DFT results

When AgTl2TaO4 in Cm, #8 is calculated with HSE06, the average distance from the Ag site to its 4 nearest neighbors is 2.383 Å. When RbAgZnS2 in C2/c, #15 is calculated with r²SCAN, the average distance from the Ag site to its 4 nearest neighbors is 2.619 Å.